With a collision-limit estimate on CCSD(T)//PBE0-D3(BJ), we obtain for the gas-phase reaction [Cu(Me-amd)]2 → 2 Cu(Me-amd) (Me-amd: N,N'-dimethylacetamidinato) (remark: not checked against measurements) an upper limit of log10 k∞ (k∞ in s⁻¹) at 200 °C of -26.9, an upper limit of log10 k∞ (k∞ in s⁻¹) at 300 °C of -18.5 and an upper limit of log10 k∞ (k∞ in s⁻¹) at 400 °C of -12.6. With a collision-limit estimate on PBE0-D3(BJ), we obtain for the gas-phase reaction RhH(PF3)4 → RhH(PF3)3 + PF3 (remark: not checked against measurements) an upper limit of log10 k∞ (k∞ in s⁻¹) at 200 °C of 5.7, an upper limit of log10 k∞ (k∞ in s⁻¹) at 300 °C of 8.3 and an upper limit of log10 k∞ (k∞ in s⁻¹) at 400 °C of 10.1. With a collision-limit estimate on PBE0-D3(BJ), we obtain for the gas-phase reaction SnMe3(OiPr) → SnMe3 + OiPr (remark: not checked against measurements) an upper limit of log10 k∞ (k∞ in s⁻¹) at 200 °C of -17.4, an upper limit of log10 k∞ (k∞ in s⁻¹) at 300 °C of -11.0 and an upper limit of log10 k∞ (k∞ in s⁻¹) at 400 °C of -6.5. Calculations on the gas-phase reaction Cu(acnac) → Cu + acnac (acnac: 4-methylamino-3-penten-2-onato) with a collision-limit estimate on PBE0-D3(BJ) (remark: not checked against measurements) yield an upper limit of log10 k∞ (k∞ in s⁻¹) at 200 °C of -17.6, an upper limit of log10 k∞ (k∞ in s⁻¹) at 300 °C of -11.5 and an upper limit of log10 k∞ (k∞ in s⁻¹) at 400 °C of -7.2. With a collision-limit estimate on ωB97M-V//PBE0-D3(BJ), we obtain for the gas-phase reaction [Cd(OMe)2]2 → 2 Cd(OMe)2 (remark: not checked against measurements) an upper limit of log10 k∞ (k∞ in s⁻¹) at 200 °C of 0.8, an upper limit of log10 k∞ (k∞ in s⁻¹) at 300 °C of 3.9 and an upper limit of log10 k∞ (k∞ in s⁻¹) at 400 °C of 6.0. Calculations on the gas-phase reaction MgClBr → MgCl + Br with a collision-limit estimate on CCSD(T)//PBE0-D3(BJ) (remark: not checked against measurements) yield an upper limit of log10 k∞ (k∞ in s⁻¹) at 200 °C of -27.7, an upper limit of log10 k∞ (k∞ in s⁻¹) at 300 °C of -20.0 and an upper limit of log10 k∞ (k∞ in s⁻¹) at 400 °C of -14.6. Calculations on the gas-phase reaction Si(OH)(OMe)3 → Si(OMe)3 + OH with a collision-limit estimate on CCSD(T)//PBE0-D3(BJ) (remark: not checked against measurements) yield an upper limit of log10 k∞ (k∞ in s⁻¹) at 200 °C of -45.5, an upper limit of log10 k∞ (k∞ in s⁻¹) at 300 °C of -34.4 and an upper limit of log10 k∞ (k∞ in s⁻¹) at 400 °C of -26.6. With a collision-limit estimate on PBE0-D3(BJ), we obtain for the gas-phase reaction Zr(OH)(OMe)3 → Zr(OH)(OMe)2 + OMe (remark: not checked against measurements) an upper limit of log10 k∞ (k∞ in s⁻¹) at 200 °C of -30.4, an upper limit of log10 k∞ (k∞ in s⁻¹) at 300 °C of -21.7 and an upper limit of log10 k∞ (k∞ in s⁻¹) at 400 °C of -15.5. With a collision-limit estimate on CCSD(T)//PBE0-D3(BJ), we obtain for the gas-phase reaction Ga(tBu)3 → Ga(tBu)2 + tBu (remark: not checked against measurements) an upper limit of log10 k∞ (k∞ in s⁻¹) at 200 °C of -7.4, an upper limit of log10 k∞ (k∞ in s⁻¹) at 300 °C of -2.4 and an upper limit of log10 k∞ (k∞ in s⁻¹) at 400 °C of 1.1. With a collision-limit estimate on r2SCAN-D4//PBE0-D3(BJ), we obtain for the gas-phase reaction WOBr4 → WOBr3 + Br (remark: not checked against measurements) an upper limit of log10 k∞ (k∞ in s⁻¹) at 200 °C of -7.1, an upper limit of log10 k∞ (k∞ in s⁻¹) at 300 °C of -2.8 and an upper limit of log10 k∞ (k∞ in s⁻¹) at 400 °C of 0.2. Calculations on the gas-phase reaction AlCl2(OiPr) → AlCl(OiPr) + Cl with a collision-limit estimate on r2SCAN-D4//PBE0-D3(BJ) (remark: not checked against measurements) yield an upper limit of log10 k∞ (k∞ in s⁻¹) at 200 °C of -36.0, an upper limit of log10 k∞ (k∞ in s⁻¹) at 300 °C of -26.8 and an upper limit of log10 k∞ (k∞ in s⁻¹) at 400 °C of -20.3. Calculations on the gas-phase reaction ZnMeCl → ZnCl + Me with a collision-limit estimate on ωB97M-V//PBE0-D3(BJ) (remark: not checked against measurements) yield an upper limit of log10 k∞ (k∞ in s⁻¹) at 200 °C of -17.1, an upper limit of log10 k∞ (k∞ in s⁻¹) at 300 °C of -11.0 and an upper limit of log10 k∞ (k∞ in s⁻¹) at 400 °C of -6.7.